{"compound": "In2AlP3", "space_group": "I4/mmm", "method": "HSE06", "calculated band gap [eV]": 0.00}
{"compound": "Y4Hf3", "space_group": "I4/mmm", "method": "HSE06", "remark": "doubtful: it relaxed to a cell whose proportions differ from the given one's by over 8%", "calculated band gap [eV]": 0.00}
{"compound": "La2Pt8NiPd", "space_group": "P-6m2", "method": "PBEsol", "calculated band gap [eV]": 0.00}
{"compound": "C2H4FNO", "space_group": "P-1", "method": "HSE06+D3(BJ)", "calculated band gap [eV]": 6.41}
{"compound": "Ru3Al2Co7", "space_group": "P3m1", "method": "PBEsol", "calculated band gap [eV]": 0.00}
{"compound": "NpSO5", "system": "two-dimensional (2D) nanosheet", "method": "PBEsol", "remark": "doubtful", "calculated band gap [eV]": 0.00}
{"compound": "RbMnP", "space_group": "P4/nmm", "method": "LDA", "remark": "doubtful: this method may have relaxed the cell to another structure than the given one", "calculated band gap [eV]": 0.00}
{"compound": "Cd2SnPbPAs3", "space_group": "P1", "system": "+3% biaxial strain in the (001) plane, other dimensions held", "method": "PBEsol", "calculated band gap [eV]": 0.00}
{"compound": "KScBi2O6", "space_group": "R3", "system": "R3 order with 100% unlike pairs", "method": "sX-LDA", "calculated band gap [eV]": 1.32}
{"compound": "Al2Se3S2", "space_group": "Cm", "method": "LDA", "calculated band gap [eV]": 1.26}
{"compound": "Ag4Cd2Si2SeSTe6", "space_group": "P1", "method": "HSE06", "calculated band gap [eV]": 1.05}
{"compound": "Zr3Te2Se", "space_group": "R32", "method": "M06-SX", "calculated band gap [eV]": 0.00}
{"compound": "ludlockite PbFe4As10O22", "system": "+1% biaxial strain in the (001) plane, other dimensions held", "method": "HSE06", "remark": "not the ground state", "calculated band gap [eV]": 2.46}
{"compound": "WCr2PtP", "space_group": "P4/mmm", "method": "HSE03", "calculated band gap [eV]": 0.00}
{"compound": "In7Te10", "space_group": "R32", "system": "at 1.5 GPa", "method": "GW (G0W0 from r2SCAN)", "calculated band gap [eV]": 1.89}
{"compound": "K2ZrTaO6", "space_group": "Fm-3m", "system": "+0.75% biaxial strain in the (001) plane", "method": "HSEsol", "calculated band gap [eV]": 0.00}